Computed values

| compound | symmetry | case | method | remark | result |
|---|---|---|---|---|---|
| m-hafnium oxide | - | defect pair of strontium on the hafnium site and titanium on the hafnium site | hybrid DFT (HSE06) | - | metastable charge-state transition level (−1/−2) referenced to the VBM 1.24 eV; metastable charge-state transition level (−1/−2) under the CBM 4.45 eV |
| monoclinic zirconia | P21/c | defect pair of silicon on the zirconium site and a vacancy on the zirconium sublattice | DFT (r2SCAN) | the host may rearrange around Si_Zr–v_Zr(0) | metastable charge-state transition level (0/−1) referenced to the VBM 1.10 eV |